* tetragonal ordered Sn₀.₅Si₀.₅O₂(100) (I4̄), film thickness 7.9 Å: DFT (PBEsol) electron affinity 5.4 eV